Simulation summary

Calculations on the reaction O-H* + Ti(NMe2)4 → O-Ti(NMe2)3* + HNMe2 (first ligand exchange) on germanium (100)-(2×1) surface passivated with one OH and one H per dimer, OH groups in a line on one side of the dimer row (periodic surface cell, 1.28 nm²) with r2SCAN+rVV10 (remark: this method missed its lab check on barriers; a lower path may exist) yield an Ea from the adsorbed state of 0.08 eV, a saddle-point energy relative to the separated reactants of -0.90 eV, a ΔE‡_rev (adsorbed products) of 0.68 eV and a ΔE‡_overall, largest rise from any state to a subsequent one, desorption step included of 0.18 eV. With r2SCAN+rVV10, we obtain for the reaction O-H* + Ti(C5Me5)(OMe)3 → O-Ti(C5Me5)(OMe)2* + MeOH (first ligand exchange) on hydroxylated TiO2 (anatase) (001), 4.7 terminal OH/nm^2 (periodic surface cell, 1.28 nm²) (remark: this method missed its lab check on barriers; a lower path may exist) an Ea from the adsorbed state of 0.36 eV, a saddle-point energy relative to the separated reactants of -1.02 eV, a ΔE‡_rev (adsorbed products) of 0.15 eV and a ΔE‡_overall, largest rise from any state to a subsequent one, desorption step included of 0.85 eV. With HSE06-D3(BJ)//r2SCAN+rVV10, we obtain for the etch step (*Si)(*SiH)SiH2 → the surface without it + SiH2(g) (SiH2 leaving; once the site has reacted with 1 H2) on H/Si(110) at a coverage of one H on every top-layer Si atom (supercell cross-section 1.25 nm²) (remark: r2SCAN+rVV10 missed its lab check on barriers; no saddle was found) an E_act of 3.55 eV. Calculations on the reaction Si-O + H2S → Si-SH + H-O of one molecule with one Si-O bond in a-Si2N2O (attack at the Si of one SiO1N3 unit, 1.64 Å bond taken as typical, leaving O shared by 2 Si with a bridging angle of 114°) with r2SCAN+rVV10 (remark: barely checked against measurements; a learned potential made the glass; other bonds change too; probably about 0.2 eV too low, to judge by coupled cluster on molecules; the highest of 2 saddles; includes the molecule's move from another atom, where it may react more easily; the attacked bond doesn't fully break) yield a barrier height from the molecule's lowest-energy configuration adjacent to the bond of 2.04 eV. With rev-vdW-DF2//r2SCAN+rVV10, we obtain for the ligand transfer O* + CH3COCl → O-CO(CH3)* + Cl*, which hands Cl to a top Si atom (originally bonded to 4 O) on amorphous SiO2 with a free OH coverage of 1.4 per nm² (1.45 nm^2 surface supercell) (remark: not checked against measurements; a higher saddle may lie on the way; a lower path may exist; one patch of a glass that a learned potential made; the barrier may be largely the molecule's release from another site; the site is in a strained three-membered ring; the surface is metastable, as it has a lower form) an Ea from the adsorbed state of 1.63 eV, a transition-state energy vs. reactants at infinite separation of 0.80 eV and a reverse barrier of 2.02 eV. With RPBE//r2SCAN+rVV10, we obtain for the reaction AsH3(g) → AsH2* + H* (dissociative adsorption; AsH2 goes to the In atom and H to the As atom) at two bonded surface atoms (bare In and bare As) on clean GaAs(110) surface (periodic surface cell, 1.35 nm²) (remark: r2SCAN+rVV10 missed its lab check on barriers) an Ea from the adsorbed state of 1.25 eV, a saddle-point energy relative to the separated reactants of 1.19 eV and a reverse barrier of 1.33 eV. Calculations on the ligand transfer F* + GaCl3 → Cl* + GaFCl2, which hands Cl to a top Hf atom (originally bonded to 6 F) on HfF4(100) surface (1.52 nm^2 surface supercell) with ωB97M-V//r2SCAN+rVV10 (remark: r2SCAN+rVV10 missed its lab check on barriers; a higher saddle may lie on the way) yield an Ea from the adsorbed state of 0.43 eV, a transition-state energy vs. reactants at infinite separation of -0.93 eV, a barrier for the reverse step, starting from the adsorbed products of 0.08 eV and a max_(i<j) (Ej − Ei) along the reaction path, including desorption of 1.95 eV. Calculations on the reaction AsH2C(CH3)3(g) + CH3* → AsHC(CH3)3* + CH4(g) (exchange with a surface group; the molecule's H atom bonds to the surface group's C atom, and the rest of the molecule stays on the surface) at a surface In atom on otherwise clean InP(110) (a neighbouring P bears H, 1.47 nm² cell) with r2SCAN+rVV10 (remark: not checked against measurements) yield an Ea from the adsorbed state of 1.03 eV, a saddle-point energy relative to the separated reactants of -0.05 eV and a ΔE‡_rev (adsorbed products) of 1.34 eV. With RPBE//r2SCAN+rVV10, we obtain for the reaction H2O(g) + Cl* → OH* + HCl(g) (exchange with a surface group; the molecule's H atom bonds to the surface group's Cl atom, and the rest of the molecule stays on the surface) at a surface In atom on H-terminated InN(0001) apart from the reaction site (3/4 ML H, with an H-terminated In neighbour, 1.30 nm² supercell) (remark: not checked against measurements; no saddle was found) an Ea from the adsorbed state of 1.50 eV. With rev-vdW-DF2//r2SCAN+rVV10, we obtain for the reaction Ga(C2H5)3(g) → Ga(C2H5)2* + C2H5* (dissociative adsorption; Ga(C2H5)2 goes to the As atom and C2H5 to the In atom) at a threefold atom at the trench's edge and the dimer atom that it bears (bare In and bare As) on clean (001) surface of InAs in the β2(2×4) structure (periodic surface cell, 2.96 nm²) (remark: r2SCAN+rVV10 missed its lab check on barriers) an Ea from the adsorbed state of 0.03 eV, a saddle-point energy relative to the separated reactants of -0.74 eV, a reverse barrier of 0.39 eV and an overall activation energy, largest rise from any state to a later one of 0.03 eV. With ωB97M-V//r2SCAN+rVV10, we obtain for the reaction O-InMe2* + O3 → O-InMe(CH2-OOOH)* (oxidant's insertion; following O-H* + InMe3 → O-InMe2* + CH4; the grafted In is bonded to one O and one OH of the surface) on hydroxylated bixbyite In2O3(111) with 3.4 bridging OH/nm² (periodic surface cell, 1.78 nm²) (remark: not checked against measurements; a higher saddle may lie on the way; a lower path may exist; one determinant describes ozone poorly) an Ea from the adsorbed state of 1.30 eV, a saddle-point energy relative to the separated reactants of 0.46 eV, a reverse barrier of 3.05 eV and an overall activation energy, largest rise from any state to a later one of 1.30 eV. Calculations on the ligand transfer F* + NbCl5 → Cl* + NbFCl4, which hands Cl to a top La atom (originally bonded to 9 F) on LaF3(0001) surface (1.33 nm^2 surface supercell) with HSE06-D3(BJ)//r2SCAN+rVV10 (remark: r2SCAN+rVV10 missed its lab check on barriers; a higher saddle may lie on the way; a lower path may exist) yield an Ea from the adsorbed state of 0.91 eV, a transition-state energy vs. reactants at infinite separation of -0.99 eV and a barrier for the reverse step, starting from the adsorbed products of 0.19 eV. Calculations on the reaction Ga(CH3)3(g) + H* → Ga(CH3)2* + CH4(g) (exchange with a surface group; the two bonds swap partners) at a surface Ge atom next to Ge on Si(001)-(2×1):H (slab area 2.36 nm² per cell) with HSE06-D3(BJ)//r2SCAN+rVV10 with a ωB97M-V cluster correction (remark: not checked against measurements) yield an activation energy Ea measured from the adsorbed state of 1.15 eV, a relative energy of the TS (separated reactants = 0) of 0.66 eV, a ΔE‡_rev (adsorbed products → TS) of 2.00 eV and an effective activation barrier E_eff (maximum height of any state above any preceding state, desorption included) of 1.15 eV. With rev-vdW-DF2//r2SCAN+rVV10, we obtain for the etch step *Ta + *F → TaF(g) (the Ta is an adatom, and takes F from the terrace) on Ta(110) with its terrace covered by 0.8 F per nm² (1.23 nm^2 surface supercell) (remark: not checked against measurements; a higher saddle may lie on the way; its electronic state is in doubt) a kinetic barrier of 0.73 eV, a barrier for the reverse step, starting from the adsorbed products of 0.70 eV and a max_(i<j) (Ej − Ei) along the reaction path, including desorption of 6.03 eV. With RPBE//r2SCAN+rVV10, we obtain for the reaction O-Zr(NEt2)3* + H2O → O-Zr(NEt2)2(OH)* + HNEt2 (co-reactant's ligand exchange; following O-H* + Zr(NEt2)4 → O-Zr(NEt2)3* + HNEt2; the grafted Zr is bonded to two O of the surface) on hydroxylated monoclinic ZrO2(-111), with 4.5 bridging OH per nm² (slab area 1.33 nm² per cell) (remark: r2SCAN+rVV10 missed its lab check on barriers; the barrier may be largely the molecule's release from another site) an activation energy Ea measured from the adsorbed state of 1.11 eV and a relative energy of the TS (separated reactants = 0) of 0.58 eV. With HSE06-D3(BJ)//r2SCAN+rVV10, we obtain for the reaction NH2N(CH3)2(g) → NH2* + N(CH3)2* (dissociative adsorption; NH2 goes to the N atom and N(CH3)2 to the Ga atom) at two top atoms that face each other across a trough (bare Ga and bare N) on clean GaN(10-10) surface (periodic surface cell, 1.32 nm²) (remark: r2SCAN+rVV10 missed its lab check on barriers) an Ea from the adsorbed state of 2.88 eV, a saddle-point energy relative to the separated reactants of 0.59 eV and a reverse barrier of 2.21 eV. With rev-vdW-DF2//r2SCAN+rVV10, we obtain for the reaction O-H* + Sb(NMe2)3 → O-Sb(NMe2)2* + HNMe2 (first ligand exchange) on hydroxyl-covered α-Al2O3(0001) surface bearing 15.3 bridging OH groups nm⁻² (periodic surface cell, 1.37 nm²) (remark: r2SCAN+rVV10 missed its lab check on barriers) an Ea from the adsorbed state of 0.63 eV, a saddle-point energy relative to the separated reactants of -0.11 eV and a ΔE‡_rev (adsorbed products) of 0.39 eV. Calculations on the ligand transfer F* + TaCl5 → Cl* + TaFCl4, which hands Cl to a top Zn atom (originally bonded to 4 F and 1 O) on fluorinated wz-ZnO(10-10), 11.9 F nm⁻² (1.34 nm^2 surface supercell) with ωB97M-V//r2SCAN+rVV10 (remark: r2SCAN+rVV10 missed its lab check on barriers; a higher saddle may lie on the way; a lower path may exist; the surface is metastable, as it has a lower form) yield an Ea from the adsorbed state of 0.28 eV, a transition-state energy vs. reactants at infinite separation of -1.51 eV and a barrier for the reverse step, starting from the adsorbed products of 0.60 eV. Calculations on the etch step (*N)2(*NH)Si(CF3) + HF(g) → (*N)2SiF(CF3) + *NH2 (HF breaking the Si-N back bond (to *NH)) on β-Si3N4(0001) slab capped with 6.0 NH2/nm² and 6.0 NH/nm² (supercell cross-section 1.50 nm²) with r2SCAN+rVV10 (remark: this method missed its lab check on barriers; a higher saddle may lie on the way; the path runs on past a lower adduct) yield an Ea (from the adsorbed state) of 2.05 eV. Calculations on the etch step *Zn + *OH + HF(g) + NH3(g) → *Zn-F + H2O(g) + NH3(g) (HF turning OH into H2O, with NH3 as the proton's relay, with its F going to Zn) on a-InGaZnO4 with 6.9 OH/nm² (1.16 nm^2 surface supercell) with r2SCAN+rVV10 (remark: not checked against measurements; a higher saddle may lie on the way; one patch of a glass that a learned potential made; the saddle covers only a later part of the step; the surface is metastable, as it has a lower form) yield a transition-state energy relative to the initial state of the path of 0.05 eV and a transition-state energy vs. reactants at infinite separation of -1.82 eV. Calculations on the ligand transfer F* + HCOOH → HCOO* + HF, which hands HCOO to a top Ga atom (originally bonded to 5 F) on fivefold site of GaF3(01-12) (2.01 nm^2 surface supercell) with HSE06-D3(BJ)//r2SCAN+rVV10 (remark: r2SCAN+rVV10 missed its lab check on barriers; a lower path may exist) yield an Ea from the adsorbed state of 1.36 eV, a transition-state energy vs. reactants at infinite separation of -0.42 eV, a barrier for the reverse step, starting from the adsorbed products of 1.88 eV and a max_(i<j) (Ej − Ei) along the reaction path, including desorption of 1.36 eV. Calculations on the reaction O-H* + O-Hf(C5H5)(NMe2)2* → (O)2Hf(C5H5)(NMe2)* + HNMe2 (later ligand exchange; following O-H* + HfCp(NMe2)3 → O-Hf(C5H5)(NMe2)2* + HNMe2; the grafted Hf is bonded to one O of the surface) on a-Ta2O5 (4.7 OH/nm²) (slab area 1.27 nm² per cell) with RPBE//r2SCAN+rVV10 (remark: r2SCAN+rVV10 missed its lab check on barriers; a lower path may exist; one patch of a glass that a learned potential made; the starting surface has a lower form) yield a reaction barrier of 0.04 eV, a ΔE‡_rev (adsorbed products → TS) of 0.98 eV and an effective activation barrier E_eff (maximum height of any state above any preceding state, desorption included) of 0.08 eV. Calculations on the reaction N-H* + MoO2Cl2 → N-MoO2Cl* + HCl (first ligand exchange) on TiN(111) capped by a complete NH layer occupying the next N layer's sites (periodic surface cell, 0.93 nm²) with RPBE//r2SCAN+rVV10 (remark: r2SCAN+rVV10 missed its lab check on barriers; a lower path may exist; other bonds change too; the path was followed in a higher electronic state) yield a highest minimum-to-saddle barrier of 1.56 eV and an Ea,rev (largest minimum-to-saddle rise) of 1.16 eV. With r2SCAN+rVV10, we obtain for the reaction Si-O + H2 → Si-H + H-O of one molecule with one Si-O bond in BSG oxide with a 4:15 B-to-Si atomic ratio (simulation cell Si30B8O72) (bond with min. ETS among those tested) (remark: barely checked against measurements; the glass is a bond-switching model; probably about 0.2 eV too low, to judge by coupled cluster on molecules) a barrier height from the molecule's lowest-energy configuration adjacent to the bond of 2.04 eV.